Simulation summary

| Compound | Space group | System | Functional | Remark | Result |
|---|---|---|---|---|---|
| cubic ZnTe | F4̄3m, No. 216 | Cd on Zn's site at the Te core of the 30° Shockley partial, dislocation with b = 1/6⟨112⟩ and u = ⟨110⟩ on the (111) slip plane, lowest-energy core found, one defect per 17.3 Å of dislocation | HSE06 on r2SCAN geometries | the same calculation in r2SCAN missed its lab check in Si | segregation energy to the dislocation for charge state 0, sign chosen so that positive means attraction 0.17 eV |
| amorphous organosilicate dielectric (SiCOH) with a CH₂ bridge fraction of 0.25 (model composition Si₃₂C₁₆O₄₈H₃₂) | - | reaction Si-C + CH3OH → Si-OCH3 + H-C of one molecule with one Si-C bond, single representative site, Si-C length 1.85 Å, attacked Si coordination 2 O + 2 C, leaving C coordination 2 H + 2 Si, angles at C of 109, 109 and 110 deg to the bond, intact molecule beside it | r2SCAN+rVV10 | the glass is a bond-switching model | internuclear distance r between the attacked silicon and the leaving carbon 1.85 Å; separation between the Si under attack and the incoming molecule's O 2.99 Å; O(molecule)–H(transferred) distance 0.97 Å; distance between the leaving-group carbon and the transferring hydrogen 3.52 Å |
| H₃O⁺-assisted Si–O scission of Si(NH₂)₃-OSiH₃ (SiON cluster model) by H₃PO₄ in water | - | associative mechanism, 3 additional explicit waters, preformed etchant complex at 1 mol/L | PBE0-D3(BJ)/SMD//B3LYP-D4 | this method missed its lab check | Gibbs free energy of association of the separated reactants into the reactant complex at 25 °C -35.3 kJ mol⁻¹; relative Gibbs energy of TS1 (Si-O formation, 25 °C, separated reactants taken as zero) -12.8 kJ mol⁻¹; Gibbs free energy of the first intermediate (adduct) relative to the separated reactants at 25 °C -105.4 kJ mol⁻¹; free energy of the second transition state (2 hydrogen transfers) with respect to the isolated reactants at 25 °C -83.9 kJ mol⁻¹; G_rel of intermediate 2 (adduct, 25 °C, reference: reactants at infinite separation) -90.5 kJ mol⁻¹; ΔG(25 °C) for separated reactants → TS3 (H transfer accompanying Si–O formation) -73.0 kJ mol⁻¹ |
| clean Ru(0001) surface | - | C atom (bonded to H, 2 C and Mo; C-C 1.47 to 1.48 Å, C-Mo 2.23 Å) of intact adsorbed Mo(C6H6)2, 0.99 nm⁻² coverage | PBEsol ΔSCF on r2SCAN+rVV10 geometries | not checked against measurements; partly dissociated, with a bond stretched by over 18%; at best metastable, as a reacted form is lower | core-level C 1s binding-energy shift (relative to C bonded to H, 2 C and Mo in gaseous Mo(C6H6)2, after adding the adsorbate-free surface's work function) -1.06 eV |
| α-phase Al₂O₃(0001) surface after hydroxylation, with an areal density of bridging OH of 15.3 nm⁻² | - | reaction O-H* + Cu(hfac)2 → O-Cu(hfac)* + Hhfac (first ligand exchange), A = 1.37 nm² per surface cell | HSE06-D3(BJ)//r2SCAN+rVV10 | r2SCAN+rVV10 missed its lab check on barriers | Ea,overall incl. desorption (largest energy increase from any state to a later one) 2.12 eV |
| bare Ni(111) surface | - | ordered monolayer of the phosphonic acid C11H25O4P (R-PO(OH)2 → RPO3H* + ½ H2, R = 11-hydroxyundecyl), grafting density 4.81 molecules/nm², 1 per simulation cell | rev-vdW-DF2 | - | tail gauche bond count 0 per cell; average number of bonds anchoring the adsorbate to the surface 2 per molecule; mean bond length between adsorbate O and surface Ni 1.97 Å |
| 2×1 Si(001) surface (clean except at the reaction site) | - | band of the bend of SiH bonded to Ge and two Si (2 modes per cell) at the reacting site after the step SiH2* → SiH* + H* (bridging neighbouring atoms of two dimers in one row (Ge and Ge)), in-plane cell area of 2.4 nm² | r2SCAN+rVV10 | the product may have lower forms | intensity-weighted mean harmonic frequency 623 1/cm; harmonic band position after H → D exchange 465 1/cm |
| orthorhombic Hf0.5Zr0.5O2(100) on amorphous SiO2 | - | O atom (bonded to 2 Hf at 2.06 to 2.59 Å and 2 Zr at 2.07 to 2.15 Å; 2.8 Å from the defect's centre; 2.9 Å into the orthorhombic Hf0.5Zr0.5O2 from the interface) at an O vacancy (charge +1; spin moment 1 μB; 4.5 Å into the orthorhombic Hf0.5Zr0.5O2 from the interface) in a stack | r2SCAN ΔSCF on HSE06 geometries | atoms' shifts narrowly missed their lab check; one small model of the interface; the alloy is an ordered stand-in; the mean of any spin-split line | O 1s core-level shift (CLS) referenced to the same atom in the defect-free cell 0.21 eV |
| amorphous gallium zinc oxide with an atomic Ga:Zn ratio of 1:5 | - | Zn atom (bonded to 4 O at 1.95 to 2.09 Å), pristine structure from quench run 7 | r2SCAN with semicore states | such values missed their lab check; a learned potential made the glass; the sign means little, as η is near 1 | C_Q(⁶⁷Zn) 17.6 MHz |
| amorphous indium zinc oxide with an atomic In:Zn ratio of 1:3 | - | Zn atom (bonded to 4 O at 1.91 to 2.04 Å), pristine structure from quench run 6 | LAK on r2SCAN geometries | such values missed their lab check; a learned potential made the glass | C_Q(⁶⁷Zn) -10.3 MHz |
| AlN | - | Cr substitutional on Al (CrAl), overall spin moment 4 μB when the defect charge is -1, 5 μB when it is -2 | DD-r2SCAN | - | ε(-/2-) − Ev 5.68 eV; Ec − ε(-/2-) 0.97 eV |
| non-crystalline In–Ga–Zn oxide with [In]:[Ga]:[Zn] = 5:1:3 | - | In atom (bonded to 5 O; 2.48 Å from the defect) at interstitial H (charge -1; as a hydroxyl; nearest metals Zn at 2.3 Å, Zn at 2.4 Å, In at 2.5 Å, Zn at 2.7 Å and Ga at 2.8 Å) | DFT-r2SCAN | such values missed their lab check, which had only other elements; a learned potential made the glass; the structure isn't a minimum in HSE06; it may ionize in a larger cell; metals trap two of the electrons, and in HSE06 such forms are almost never as stable as charge +1; includes a lasting rearrangement of the glass | ¹¹⁵In quadrupole coupling C_Q (eQV_zz/h) -214 MHz; EFG asymmetry parameter η 0.48 |
| Ge(100)-(2×1), with one OH and one H on each dimer, and every OH on the same side of the row | - | etch step (*Ge)2(*GeH)Ge(OH) + HBr(g) → (*Ge)2GeBr(OH) + *GeH2 (HBr breaking the Ge-Ge dimer bond), at the Ge that starts bonded to O at 1.80, Ge at 2.44, Ge at 2.45 and Ge at 2.51 Å, whose 2.51 Å bond breaks, 1.28 nm² cell | transition-state theory on HSE06-D3(BJ)//r2SCAN+rVV10 with a ωB97M-V cluster correction | r2SCAN+rVV10 missed its lab check on barriers; a higher saddle may lie on the way; a proton is already shared or passed in the adsorbed state | log10 of the forward rate constant (s⁻¹) at 25 °C, starting from the adsorbed reactant -16.1; log10 of the forward rate constant (s⁻¹) at 250 °C, starting from the adsorbed reactant -3.4; log10 of the forward rate constant (s⁻¹) at 600 °C, starting from the adsorbed reactant 3.4 |
| monoclinic HfO2 | P21/c | Ti on Hf's site next to interstitial F, charge -2, spin 1/2, about C1 symmetry, nucleus: Ti with 7 O at 1.97 to 2.39 Å, part of the defect and with the most spin | DD-PBE0 on HSE06 geometries | transition-metal guests' couplings missed their lab check; the orbital term is left out, and may be large | ⁴⁷Ti anisotropic hyperfine coupling b (A∥ = a + 2b) 16.2 MHz |
| amorphous gallium zinc oxide with an atomic Ga:Zn ratio of 2:1 | - | Zn atom (bonded to 3 O at 1.86 to 1.90 Å), pristine structure from quench run 8 | r2SCAN with semicore states | such values missed their lab check; a learned potential made the glass | C_Q(⁶⁷Zn) 59.5 MHz |
| trigonal Ta₂C | P3̄m1, No. 164 | N diffusing interstitially, at the energy maximum along the (001) in-plane migration path, N 3-fold coordinated by Ta | DFT-r2SCAN | - | energy ħω of the lower of the two N modes transverse to the diffusion path (frozen lattice) 98 meV; ħω of N (stiffer of two modes perpendicular to the path, fixed host) 101 meV |
| cubic SiC | F4̄3m, No. 216 | V on Si's site at the C core of the 90° Shockley partial, Burgers vector 1/6⟨112⟩, line along ⟨110⟩, glide plane (111), core structure: glide set, with the double-period reconstruction, one defect per 12.3 Å of line | HSE06 on r2SCAN geometries | the same calculation in r2SCAN missed its lab check in Si | binding energy to the dislocation (positive = attractive) for a mid-gap Fermi level, charge state 0 at the core and +1 in the bulk 0.84 eV; segregation energy to the dislocation for charge state +1, sign chosen so that positive means attraction 0.51 eV; segregation energy to the dislocation for charge state 0, sign chosen so that positive means attraction 0.89 eV |
| excess Ga atom dissolved in methylated organosilicate (SiCOH), one –CH3 per Si | - | charge state +1, averaged over cells | DFT-r2SCAN | the glass is a bond-switching model | strain energy of the glass at the transition state of migration 0.67 eV |
| densified amorphous SiO₂ network | - | reaction Si-O + NH3 → Si-NH2 + H-O of one molecule with one Si-O bond, typical-bond average, N = 3 | rev-vdW-DF2 on r2SCAN+rVV10 geometries | the same calculation in r2SCAN+rVV10 missed its lab check on reaction energies; the glass is a bond-switching model; at some sites the attacked bond doesn't fully break | reaction energy relative to the gas-phase molecule and the pristine glass (negative = exothermic) 1.29 eV |
| bare MgO(100) | - | surface O atom (bonded to 3 Mg, and to Al of the adsorbate; 0.3 Å above the adsorbate-free surface's top heavy atom) beside the adsorbed product of the step AlMe3 → AlMe2* + Me*, coverage 0.71 per nm² | PBEsol ΔSCF on r2SCAN+rVV10 geometries | its lab check passed, but had no case like this; the product may have lower forms | BE(O 1s) relative to E_vac of the surface prior to adsorption (single-line experimental calibration) 534.41 eV; ΔBE(O 1s) vs. the substrate peak 0.37 eV |
| amorphous indium gallium oxide with an atomic In:Ga ratio of 2:1 | - | O atom (bonded to 3 In and 1 Ga; 3.39 Å from the defect) at an O vacancy holding two H (charge +2; as one H on metal and a hydroxyl; the missing O was bonded to 4 In; nearest metals In at 2.1 Å, In at 2.2 Å, In at 2.5 Å, In at 2.6 Å and Ga at 3.6 Å) | LAK on r2SCAN geometries | such values missed their lab check; a learned potential made the glass | ¹⁷O quadrupolar coupling constant C_Q -2.02 MHz |
| gaseous HNsBu2 | - | name: di-sec-butylamine | binary-encounter-Bethe (BEB) theory on G0W0 levels//ωB97X-D3(BJ) | not checked against measurements | k_ion (Maxwellian electrons, kBT = 2 eV) 5.4e-16 m³/s; k_ion (Maxwellian electrons, kBT = 3 eV) 4.6e-15 m³/s; k_ion (Maxwellian electrons, kBT = 5 eV) 3.2e-14 m³/s; k_ion (Maxwellian electrons, kBT = 10 eV) 1.8e-13 m³/s |
| distorted cubic TaN(100) without adsorbates | - | Cl atom (bonded to Mo) of intact adsorbed MoCl5, 0.65 nm⁻² coverage | RPBE ΔSCF on r2SCAN+rVV10 geometries | its lab check passed, but had no case like this; the thin slab distorts; the surface is metastable, as it has a lower form; may be in another magnetic state; the slab is probably too thin, so it may be 0.4 eV off | Cl 2p3/2 core-level binding energy relative to EF (calibrated against one experimental peak) 197.45 eV |
| the reaction RhCl(CO)2* → Rh(CO)2* + Cl* on Al/Rh-terminated RhAl(110) precovered with 11.9 H per nm² | - | 1.01 nm² cell | rev-vdW-DF2 | the barrier may be too high, as the path starts above the reactants' lowest state; the saddle has no imaginary mode on a rigid slab | dTS(Rh-Cl), breaking bond 2.99 Å; net Bader charge of the adsorbate at the transition state -0.66 e; change in forward activation energy on including zero-point energy -0.02 eV |